First-principles data

[r²SCAN+rVV10] fluorinated β-Ga2O3(010), with 2.9 terminal F and 8.7 bridging F per nm², etch step *GaF2 + HCl(g) → *GaF2-Cl + H (on 1 O) (HCl splitting its H-Cl bond), at a site with one Ga that starts bonded to F at 1.75, F at 1.99, O at 1.87, O at 1.87 and O at 2.05 Å, 1.37 nm² cell (remark: the surface is metastable, as it has a lower form): μ_⊥(products adsorbed) − μ_⊥(initial surface) per cell, positive toward the vacuum = -0.04 e Å
[r²SCAN-D4/SMD//B3LYP-D4] Si–N bond cleavage in the silicon nitride cluster model Si(NH2)3-N(SiH3)2 by HF with H3PO4 in aqueous solution, microsolvated by 3 additional H2O, c(preassociated etchant) = 1 mol/L, associative path (remark: this method missed its lab check): ΔG(TS4) vs. separated reactants (Si–F cleavage, 25 °C) = -46.3 kJ/mol, ΔG(separated reactants → adduct Int4) at 25 °C = -53.4 kJ/mol, ΔG(INT5, adduct) at 25 °C relative to separated reactants = -73.6 kJ/mol, Gibbs free energy of intermediate 6 (adduct) relative to the separated reactants at 25 °C = -112.7 kJ/mol, TS7 Gibbs energy relative to the reactant asymptote, Si-O bond rupture, 25 °C = -47.6 kJ/mol, ΔG(INT7) vs. separated reactants (adduct, 25 °C) = -71.9 kJ/mol
[hybrid DFT (HSE06)] rutile germania (P42/mnm, #136), vanadium-for-germanium substitution, M_tot = 0 μ_B at q = +1, M_tot = 1 μ_B at q = 0 (remark: such barriers missed their lab check, and real ones can be far lower): classical electron trapping barrier from configuration-coordinate potential energy curves, defect charge +1 before capture = 0.76 eV, Marcus barrier for conduction-band electron capture by the +1 charge state = 1.16 eV, classical hole-capture energy barrier from the crossing of the configuration-coordinate curves, initial charge 0 = 0.00 eV, hole capture barrier from Marcus theory (initial charge state 0) = 0.01 eV
[PBEsol on r²SCAN geometries] molybdenum mononitride (Pnma, #62), La solute, rich limits from the elemental reference phases or the onset of spontaneous vacancy formation, neglecting secondary compound phases (remark: the same calculation in r2SCAN missed its lab check; the perfect host can distort, which makes this less sure; this route is in doubt): equilibrium E_a for Mo-vacancy-assisted diffusion from the ground-state site, Mo-rich = 3.29 eV, equilibrium activation energy Q for diffusion via Mo vacancies in the N-rich limit, measured from its lowest-energy site = 2.22 eV
[DD-r²SCAN] zinc-blende silicon carbide, Zn_Si, M_tot = 1 μ_B at q = -1, M_tot = 0 μ_B at q = -2: ΔQ (-1/-2) = 1.06 amu^½ Å, max. atomic displacement, -1/-2 = 0.10 Å
[r²SCAN+rVV10 on rev-vdW-DF2 geometries] clean TiC(100) surface, ordered monolayer of the carboxylic acid C5H10O2 (R-COOH → RCOO* + ½ H2, R = butyl), molecules packed at 3.57 per nm², 1 to a cell (remark: this kind of calculation missed its lab check; such changes were mostly too negative): ΔWF upon coating = -0.31 eV
[DFT (PBEsol)] diffusion of the interstitial H along the coincidence interface of Al-terminated θ-CuAl2(001) with TiN(001), surface cell ratio 1:4, misorientation 0°, ε1 = 0.3% and ε2 = 0.3% in TiN (remark: the same calculation in r2SCAN missed its lab check; an idealized interface): segregation energy relative to the same defect in bulk CuAl2 (negative = favourable) = -0.47 eV
[r²SCAN with HSE06 band edges] Aurivillius-phase strontium bismuth tantalate (Cmc21, #36), Co_i, best-case growth conditions for incorporation, μ_Co = -0.24 eV with the elemental standard state as zero (remark: a lower state may be missing; not checked against measurements): E_f(q = +4, E_F = E_VBM) = -6.66 eV, E_f(q = +3, E_F = E_VBM) = -5.33 eV, E_f(q = +2, E_F = E_VBM) = -3.31 eV, E_f(q = +1, E_F = E_VBM) = -0.77 eV, E_f(q = -1, E_F = E_VBM) = 6.72 eV, defect formation energy at mid-gap = 0.32 eV
[DFT (r2SCAN)] ruthenium aluminide (Pm-3m, #221), Re_Ru, rich limits from the elemental reference phases or the onset of spontaneous vacancy formation, neglecting secondary compound phases (remark: not checked against measurements): defect formation energy of dissolved Re, Ru-rich chemical potentials, bulk Re reference = 1.24 eV, defect formation energy of dissolved Re, Al-rich chemical potentials, bulk Re reference = -0.19 eV
[PBEsol ΔSCF on r²SCAN+rVV10 geometries] chlorinated α-Al2O3(0001), with 5.1 terminal Cl and 5.1 bridging OH per nm², surface Al atom (bonded to 3 O, and to N of the adsorbate; 2.1 Å below the adsorbate-free surface's top heavy atom; one of 2 alike) beside the adsorbed product of the step O-H* + Hf(NEtMe)4 → O-Hf(NEtMe)3* + HNEtMe, coverage 0.73 per nm² (remark: its lab check passed, but had no case like this; the product may have lower forms): E_B(Al 2p3/2) − E_B(substrate Al 2p3/2) = -0.63 eV
[DFT (r2SCAN)] Mn substituting for Ni at the (011) twin boundary in MnP-type NiSi, 1.51 solute atoms per nm²: minimum Mn-Si distance = 2.22 Å, minimum Mn-Ni distance = 2.65 Å, Bader charge of the Mn solute = 0.03 e, increase in normal expansion over the pure, solute-free grain boundary = -0.01 Å
[rev-vdW-DF2] bare Ru(0001), band of the antisymmetric Mo-F stretch of F bonded to Mo and Ru (mixed with the Ru-F stretch of F bonded to Mo and Ru; skeletal bend at Mo bonded to five F and three Ru; the lower in wavenumber of 2 such; one mode per cell) at the reacting site after the step MoF6 → MoF5* + F*, 1.0 nm² cell (remark: such values missed their lab check in r2SCAN+rVV10; the product may have lower forms): harm. freq. = 324 cm^-1